Sc2InAlGaN5 (Cm) was studied in GGA-PBE, where its hole effective mass mh* harmonically averaged over directions equals 0.496 m_e and its ΔE_mix vs. Cm Sc2InAl2N5 and Cm Sc2InGa2N5 equals -1.718 meV per atom.